Simulation summary

Calculations on electrons as charge carriers in MgSnO₃ (space group I4/mcm) with r2SCAN+SOC yield a Seebeck coefficient α for a doping density of 1e+18/cm³ at 900 K of -466 μV K⁻¹, a Seebeck coefficient α for a doping density of 1e+19/cm³ at 900 K of -272 μV K⁻¹ and a Seebeck coefficient α for a doping density of 1e+20/cm³ at 900 K of -106 μV K⁻¹.

Calculations on electrons in AgGa3As2Se2 (space group P-4m2) with r2SCAN+SOC (remark: The undoped crystal's own electrons and holes change the coefficient by 10 μV/K or more up to 10¹⁸ per cm³ at 900 K, and the second set's often at heavier doping and lower temperature too. Those values hang on the gap, and on giving electrons and holes the same relaxation time. r2SCAN usually makes a gap too narrow. HSE06 gives these bands a gap of 0.87 eV) yield a Seebeck coefficient α for a doping density of 1e+18/cm³ at 900 K of -198 μV K⁻¹ and a Seebeck coefficient α for a doping density of 1e+19/cm³ at 900 K of -150 μV K⁻¹.

With r2SCAN+SOC, we obtain for electrons as charge carriers in NaAuSe₂ (space group P2₁/c) (remark: The undoped crystal's own electrons and holes change the coefficient by 10 μV/K or more up to 10¹⁸ per cm³ at 900 K, and the second set's often at heavier doping and lower temperature too. Those values hang on the gap, and on giving electrons and holes the same relaxation time. r2SCAN usually makes a gap too narrow. HSE06 gives these bands a gap of 1.56 eV) a Seebeck coefficient α for a doping density of 1e+18/cm³ at 900 K of -548 μV K⁻¹, a Seebeck coefficient α for a doping density of 1e+19/cm³ at 900 K of -554 μV K⁻¹, a Seebeck coefficient α for a doping density of 1e+20/cm³ at 900 K of -361 μV K⁻¹ and a Seebeck coefficient α for a doping density of 1e+21/cm³ at 900 K of -162 μV K⁻¹.

With HSE06+SOC, we obtain for electrons as charge carriers in PbNb₃S₆ (space group P6₃/mcm) a Seebeck coefficient α for a doping density of 1e+18/cm³ at 900 K of 34 μV K⁻¹, a Seebeck coefficient α for a doping density of 1e+19/cm³ at 900 K of 34 μV K⁻¹, a Seebeck coefficient α for a doping density of 1e+20/cm³ at 900 K of 35 μV K⁻¹ and a Seebeck coefficient α for a doping density of 1e+21/cm³ at 900 K of 45 μV K⁻¹.

Calculations on electrons as charge carriers in RhAsS₄ (space group C2/m) with r2SCAN+SOC (remark: The undoped crystal's own electrons and holes change the coefficient by 10 μV/K or more up to 10¹⁹ per cm³ at 900 K, and the second set's often at heavier doping and lower temperature too. Those values hang on the gap, and on giving electrons and holes the same relaxation time. r2SCAN usually makes a gap too narrow. HSE06 gives these bands a gap of 1.41 eV) yield a Seebeck coefficient α for a doping density of 1e+18/cm³ at 900 K of -173 μV K⁻¹, a Seebeck coefficient α for a doping density of 1e+19/cm³ at 900 K of -482 μV K⁻¹, a Seebeck coefficient α for a doping density of 1e+20/cm³ at 900 K of -332 μV K⁻¹ and a Seebeck coefficient α for a doping density of 1e+21/cm³ at 900 K of -176 μV K⁻¹.

Calculations on electrons as charge carriers in Y₂GeO₅ (space group C2/c) with r2SCAN+SOC yield a Seebeck coefficient α for a doping density of 1e+18/cm³ at 900 K of -542 μV K⁻¹, a Seebeck coefficient α for a doping density of 1e+19/cm³ at 900 K of -346 μV K⁻¹ and a Seebeck coefficient α for a doping density of 1e+20/cm³ at 900 K of -163 μV K⁻¹.

Calculations on valence-band holes in Ba₂ZnBi₂ (space group Ibam) with HSE06+SOC yield a Seebeck coefficient α for a doping density of 1e+18/cm³ at 900 K of 27 μV K⁻¹, a Seebeck coefficient α for a doping density of 1e+19/cm³ at 900 K of 32 μV K⁻¹, a Seebeck coefficient α for a doping density of 1e+20/cm³ at 900 K of 73 μV K⁻¹ and a Seebeck coefficient α for a doping density of 1e+21/cm³ at 900 K of 52 μV K⁻¹.

Calculations on valence-band holes in rock-salt CdS with r2SCAN+SOC (remark: The undoped crystal's own electrons and holes change the coefficient by 10 μV/K or more up to 10¹⁸ per cm³ at 600 K and up to 10¹⁹ at 900 K, and the second set's often at heavier doping and lower temperature too. Those values, of which some even have their sign reversed, hang on the gap, and on giving electrons and holes the same relaxation time. r2SCAN usually makes a gap too narrow. HSE06 gives these bands a gap of 1.23 eV) yield a Seebeck coefficient α for a doping density of 1e+18/cm³ at 900 K of -14 μV K⁻¹, a Seebeck coefficient α for a doping density of 1e+19/cm³ at 900 K of 470 μV K⁻¹, a Seebeck coefficient α for a doping density of 1e+20/cm³ at 900 K of 439 μV K⁻¹ and a Seebeck coefficient α for a doping density of 1e+21/cm³ at 900 K of 243 μV K⁻¹.